First-principles data

[r2SCAN+rVV10] rhombohedral CuLuTe2 (space group R3m, #160): formation energy from the elements = -0.97 eV atom⁻¹
[DFT (r2SCAN)] tetragonal Li2MoO4 (space group I-42d, #122): formation energy from the elements = -2.31 eV atom⁻¹ [experiment: Li2MoO4 (R-3): formation enthalpy -363.36 kcal/mol (298 K)]
[DFT (r2SCAN)] trigonal GePt3Sn2Ti3 (space group P3m1, #156): formation energy from the elements = -0.93 eV atom⁻¹
[DFT (PBE)] trigonal Au3Gd2Mg (space group P-3m1, #164): formation energy from the elements = -0.78 eV atom⁻¹
[DFT (r2SCAN)] tetragonal As4Li3V4 (space group P4mm, #99): formation energy from the elements = -0.57 eV atom⁻¹
[r2SCAN+D4] rhombohedral Sb2SeTe2 (space group R3m, #160): formation energy from the elements = -0.16 eV atom⁻¹
[DFT (PBE)] L12 MnPt3 (space group Pm-3m, #221): formation energy from the elements = -0.34 eV atom⁻¹
[DFT (r2SCAN)] cubic Cl3CsGeSr3 (space group Pm-3m, #221): formation energy from the elements = -1.82 eV atom⁻¹
[DFT (r2SCAN)] orthorhombic BV2 (space group Cmcm, #63): formation energy from the elements = -0.61 eV atom⁻¹
[DFT (r2SCAN)] RbPd2Sb2 (space group I4/mmm), no spin: formation energy from the elements = -0.48 eV atom⁻¹
[DFT (r2SCAN)] monoclinic Cu3ScSe3 (space group C2/m, #12), spin-paired calculation: formation energy from the elements = -0.76 eV atom⁻¹
[DFT (r2SCAN)] orthorhombic B2HfMo (space group Amm2, #38): formation energy from the elements = -0.77 eV atom⁻¹
[DFT (r2SCAN)] tetragonal BiCa5Pt2 (space group I4/mcm, #140): formation energy from the elements = -0.93 eV atom⁻¹
[DFT (r2SCAN)] orthorhombic As2Mn3Ni3Sb (space group Imm2, #44): formation energy from the elements = -0.39 eV atom⁻¹
[r2SCAN+rVV10] hexagonal ordered Ta0.5Nb0.5Se2 (space group P-6m2, #187): formation energy from the elements = -0.97 eV atom⁻¹
[DFT (r2SCAN)] orthorhombic Co3HO6 (space group Pmn21, #31): formation energy from the elements = -1.16 eV atom⁻¹